Computed values

According to PET-OMat-S (machine-learned potential), Ca2Mg2HfScGe4 [No. 38] has a bulk modulus of 67 GPa.